First-principles data

- ordered Hg0.5Zn0.5PbBi2 (space group I-4): HSE12s calculated band gap 0.00 eV
- Ca4TeSeF4 (space group Cmmm): Hartree-Fock+SOC calculated band gap 8.48 eV
- Ag2HgCl2Br2 (space group C2): DD-PBE0 calculated band gap 3.30 eV
- BaCaBiH (space group P-6m2): B1WC calculated band gap 1.18 eV
- AlN (space group R3m): HSE06 calculated band gap 5.10 eV [experimental value: AlN (2H, P63mc): band gap = 6.2 eV (300 K)]
- ZrP2O6F2 (space group P-3m1), +1% biaxial strain in the (0001) plane: HSE06+D3(BJ) calculated band gap 5.97 eV
- ScSi2TaO8 (space group I-4m2): WC calculated band gap 3.62 eV
- Ti2CSi MAX phase, biaxially strained by +1.5% in the (0001) plane: PBEsol calculated band gap 0.00 eV
- Na2BaSrAs2 (space group P-4m2): HSE06 calculated band gap 1.49 eV
- SnSi2 (space group I-4m2), at 6 gigapascals: WC (remark: doubtful: the gap is so narrow that the bands may be crossed or inverted) calculated band gap 0.07 eV
- Sc2InGa3N6 (space group P-3m1), in the Sc2InAl3N6 lattice: HSE06 calculated band gap 2.68 eV
- zinc blende Si0.5Ge0.5, at 3 gigapascals: HSE06 calculated band gap 1.08 eV [experimental value: Si0.5Ge0.5 (alloy, amorphous): optical gap = 1.45 eV (film, hydrogenated a-Si,Ge:H, about 50 at.% Ge, glow discharge, Tauc plot)]